Simulation summary

When ZrO2:(Al,H) in the polar Pca2₁ phase, 3.12% cation-site Al and 1.56% anion-site H (fully relaxed, single Zr31AlO63H SQS) is calculated with r2SCAN+rVV10, the effective coordination number (ECN) of Al is 5.8, the d_mean(Al), bond length is 1.955 Å, the effective coordination number (ECN) of Zr is 6.7, the d_mean(Zr), bond length is 2.141 Å, the effective coordination number (ECN) of O is 3.4 and the d_mean(O), bond length is 2.134 Å.
When layered hexagonal (held flat) AlN with Mg on 8.33% of the cation sites and Si on 8.33% of the cation sites (clamped to the wurtzite phase's (0001) plane at -2% biaxial strain, one quasi-random Al40Mg4Si4N48 cell) is calculated with r2SCAN+rVV10, the effective coordination number (ECN) of Al is 3.3, the d_mean(Al), bond length is 1.779 Å, the effective coordination number (ECN) of Mg is 3.5, the d_mean(Mg), bond length is 1.893 Å, the effective coordination number (ECN) of Si is 3.2 and the d_mean(Si), bond length is 1.688 Å.
We ran r2SCAN+rVV10 on Be-Ge co-doped h-BN-like AlN (4.17% Be, 4.17% Ge of cation sites), constrained to be planar (fully relaxed, single Al44Be2Ge2N48 SQS) and found that its effective coordination number (ECN) of Al is 4.6, its d_mean(Al), bond length is 1.940 Å, its effective coordination number (ECN) of Be is 3.7, its d_mean(Be), bond length is 1.848 Å, its effective coordination number (ECN) of Ge is 4.5 and its d_mean(Ge), bond length is 1.909 Å.
We ran r2SCAN+rVV10 on layered hexagonal (held flat) AlN with Mg on 37.5% of the cation sites and W on 12.5% of the cation sites (stress-free, one quasi-random Al24Mg18W6N48 cell) and found that its effective coordination number (ECN) of Al is 4.3, its d_mean(Al), bond length is 1.947 Å, its effective coordination number (ECN) of Mg is 4.6, its d_mean(Mg), bond length is 2.091 Å, its effective coordination number (ECN) of W is 4.5 and its d_mean(W), bond length is 1.943 Å.